{"formula": "SnIn2PbCl6", "sg": "R3", "xc": "r2SCAN+rVV10", "per-atom electron population of the occupied Sn(5s) states": 1.9, "occupied Sn 5s band centre relative to the VBM [eV]": -4.69, "per-atom electron population of the occupied Sn(5p) states": 1.4, "per-atom electron population of the occupied Cl(3p) states": 5.4, "occupied Cl 3p band centre relative to the VBM [eV]": -2.62}
{"formula": "Fe4TaZr5", "sg": "P4/mmm", "xc": "r2SCAN", "per-atom electron population of the occupied Zr(4d) states": 3.2, "EF-referenced center of mass of the occupied Zr 4d partial DOS [eV]": -1.98, "per-atom electron population of the occupied Ta(5d) states": 4.0, "EF-referenced center of mass of the occupied Ta 5d partial DOS [eV]": -1.55, "per-atom electron population of the occupied Fe(3d) states": 6.9, "EF-referenced center of mass of the occupied Fe 3d partial DOS [eV]": -1.58}
{"formula": "ordered Sc1.5In0.5N", "sg": "P63/mmc", "xc": "r2SCAN", "per-atom electron population of the occupied N(2p) states": 4.2, "EF-referenced center of mass of the occupied N 2p partial DOS [eV]": -4.05}
{"formula": "Ca2SbO2Se2", "sg": "C2/m", "xc": "r2SCAN", "per-atom electron population of the occupied Se(4p) states": 4.8, "EF-referenced center of mass of the occupied Se 4p partial DOS [eV]": -3.01}